Calculated properties

crystal & space group & case & method & remark & result \\
\hline
uncovered (111) face of platinum & - & surface Pt atom (bonded to 9 Pt, and to O of the adsorbate; 0.1 Å above the adsorbate-free surface's top heavy atom; one of 3 alike) beside adsorbed atomic O, adsorbate coverage of 0.94 per nm² & r²SCAN on r²SCAN+rVV10 geometries & - & ground-state QTAIM charge of Pt 0.20 e; Pt Bader charge (core-hole state, incl. hole charge) 0.21 e \\
single interstitial Pt atom in a-Si2N2O & - & for q = +1, averaged over cells with only the lowest-energy site of each counted & r²SCAN & a learned potential made the glass; the guest binds to a flaw of the glass in some cells & q_Bader(Pt) -0.03 e; total spin moment M_tot 1 μ_B \\
an extra Pt atom in amorphous Ta39Al14N47 & - & relaxed from the largest voids, mean over sites & r²SCAN & a learned potential made the glass & Q_B(Pt) at the TS of the lowest-E_a hop -1.65 e; Bader volume of Pt at the transition state of the easiest hop 23.7 Å³; magnetic moment of Pt at the saddle point of the jump with the lowest migration barrier 0 μ_B; NN distance of Pt (saddle point, lowest-barrier hop) 2.36 Å \\
Ti2CN & I4_1/amd, tetragonal & added Pt atom, ordered alloy, kick-out configuration on the N site & r²SCAN & - & Pt Bader charge -1.06 e; Pt site moment, m(Pt) 0 μ_B; Ω_rel 26.1 Å³; minimum Pt-C distance 2.15 Å; minimum Pt-Ti distance 2.38 Å \\
IrO2 & P42/mnm & Pt on O's site & r²SCAN & - & Pt Bader charge 0.20 e; Pt site moment, m(Pt) 0 μ_B; Ω_rel 12.8 Å³; minimum Pt-Ir distance 2.27 Å; minimum Pt-O distance 2.35 Å \\
CoSi2 & Fm-3m & Pt migration by the vacancy mechanism, starting from Pt on Si's site and a vacancy of Si, whose lowest pair has Pt moved to Co's site & r²SCAN & a structure wasn't relaxed in its final electronic state & Bader charge on Pt at the saddle point -1.19 e; magnetic moment of Pt at the transition state 0 μ_B; saddle-point relaxation volume -2.3 Å³; shortest Pt-Si interatomic distance at the saddle point 2.33 Å; shortest Pt-Co interatomic distance at the saddle point 2.42 Å \\
clean NiAl(110) & - & Pt atom (in a molecule with no bond to the surface; bonded to 8 C) of intact adsorbed Pt(MeCp)Me3, adsorbate coverage of 1.08 per nm² & r²SCAN on r²SCAN+rVV10 geometries & a charge-transfer final state, so the main line may lie higher & Pt Bader charge (core-hole state, incl. hole charge) 0.45 e; ΔN_Bader of the adsorbate (core-hole state minus ground state, overestimates charge transfer) 0.61 \\